Simulation summary

Crystal; System; Functional; Remark; Segregation energy vs. lowest-energy bulk site in Ir (E_seg < 0: bound) [eV]
interstitial C atom at the boundary between fcc Ir grains meeting on (1 4̄ 1)/(1̄1 4̄ 5), asymmetric Σ27, 35.4°; stability rank 2 (of 148 sites, from the most stable down) by ML interatomic potential, 1.06 solute atoms per nm² of area; RPBE; not checked against measurements; -2.21